DFT results

Cu2 Ge1 S1 Te2 (Imm2), +3% [001] uniaxial strain, lateral dimensions fixed by DFT (r2SCAN) -> lowest Γ-point phonon frequency excluding acoustic modes (imaginary reported as negative) 55.36 cm⁻¹
As1 Ga2 In3 Sb4 (R3m) by DFT (r2SCAN) -> unit cell dimension a 4.453 angstrom, c lattice constant 54.68 angstrom, volumetric mass density 5.548 g cm⁻³, mean nearest-neighbour (NN) spacing 2.668 angstrom
Ir2 Ni1 Ti3 Zn3 (P-62m) by hybrid DFT (HSE06) -> calculated energy band gap 0.0 eV
Ag2 Au1 Pt1 (P4/mmm) by HSE12 -> volume 17 Å3/atom
Ge1 Ni2 Pt2 Si1 (P4mm) by DFT-PBEsol -> K_0 221 GPa
Cd2 Ge1 Se6 Sn3 (C2/m) by rev-vdW-DF2 -> calculated energy band gap 0.0 eV
Ti2 W1 (I4/mmm), +1.5% isotropic strain within the (001) plane by DFT-PBEsol -> N(E) within ~0.2 eV of E_F 1.761 states/eV per atom, average Fermi velocity 2.595 10⁵ m/s, E(ε) − E(0) 4.552 meV atom⁻¹, average in-plane stress (σ_xx + σ_yy)/2 (tensile > 0) 2.792 GPa
ZnNi5V4O16 (C2/m) by hybrid DFT (HSE06) -> volume 11 Å3/atom
In1 Nb2 (I4/mmm) by DFT (r2SCAN) -> phonon resistivity ρ_ph perpendicular to c at T = 300 K 21.97 μΩ cm, phonon resistivity ρ_ph parallel to c at T = 300 K 106.4 μΩ cm, electron-phonon coupling parameter 0.450, mean free path of electrons at 300 K 4.634 nm
Hf1 Se2 Te2 Ti1 (P3m1), -1% isotropic strain within the (0001) plane by hybrid DFT (HSE06) -> N(E) within ~0.2 eV of E_F 0.191 states/eV per atom
O4 V1 Zr1 (Pc) by DFT (r2SCAN) -> lowest Γ-point phonon frequency excluding acoustic modes (imaginary reported as negative) 137.8 cm⁻¹
Ca1 Ir1 Si3 (I4mm) by PBEsol+U+SOC -> N(E) within ~0.2 eV of E_F 0.384 states/eV per atom
Ag1 Cu1 (Pm-3m) by EAM (force field) (remark: without LO-TO splitting) -> top zone-centre optical mode 188 cm⁻¹
Fe3 Pt4 Ru1 (I4/mmm) by DFT (r2SCAN) (remark: not the ground state) -> K_0 235 GPa
Al3 Co1 Sn2 Y3 (P-62m) by PBEsol+DMFT -> maximum long-time d-shell magnetic moment in the paramagnetic phase 0.164 μB, max. instantaneous d moment 1.416 μB, mass enhancement factor 1.110
chalcopyrite cadmium tin phosphide, strained +2.25% in shear between [001] and [100] by MACE-MPA-0 (machine-learned potential) -> E(ε) − E(0) 1.138 meV atom⁻¹, tangential stress 0.619 GPa